Simulation summary

| Compound | Space group | Functional | Average distance from Li to its 6 nearest neighbors [Å] |
|---|---|---|---|
| Li2LaYTe4 | P2/m | r2SCAN | 3.099 |